Simulation summary

When the reaction O-Mo(NtBu)2(NMe2)* + H2O → O-Mo(NtBu)2(OH)* + HNMe2 (co-reactant's ligand exchange; following O-H* + Mo(NtBu)2(NMe2)2 → O-Mo(NtBu)2(NMe2)* + HNMe2; the grafted Mo is bonded to one O of the surface) on hydroxylated α-cristobalite SiO2(101) with 4.9 single silanols per nm² (cell cross-section 1.63 nm² parallel to the surface) is calculated with HSE06-D3(BJ)//r2SCAN+rVV10 (remark: r2SCAN+rVV10 missed its lab check on barriers), the activation barrier (from the adsorbed state) is 0.59 eV, the transition-state energy (relative to the separated reactants) is -0.14 eV, the reverse barrier (from the adsorbed products) is 0.54 eV and the overall barrier (largest rise from any state to a later one, desorption included) is 0.85 eV.
We ran HSE06-D3(BJ)//r2SCAN+rVV10 on the reaction PCl3(g) → PCl2* + Cl* (dissociative adsorption) at the two atoms of one dimer (bare Si and bare Si) on otherwise Cl-covered Si(001)-2×1 (2.36 nm² cell) (remark: r2SCAN+rVV10 missed its lab check on barriers) and found that its activation barrier (from the adsorbed state) is 0.25 eV, its transition-state energy (relative to the separated reactants) is -0.85 eV, its reverse barrier is 2.12 eV and its overall barrier (largest rise from any state to a later one) is 0.25 eV.